DFT results

Calculations on MgCdTe2 [#156] (-0.75% equibiaxial strain in (0001)) with r2SCAN yield an electron effective mass of 0.15 m₀. With r2SCAN, we obtain for alpha-Ag3VO4 (-1.5% equibiaxial strain in (001)) (remark: doubtful) an electron effective mass of 1.44 m₀. Calculations on BaLaScO4 [I4mm] with PBEsol yield an electron effective mass of 0.60 m₀. Calculations on YScAlInN4 [Cm] (+2.4% uniaxial strain along [001]) with r2SCAN yield an electron effective mass of 0.46 m₀.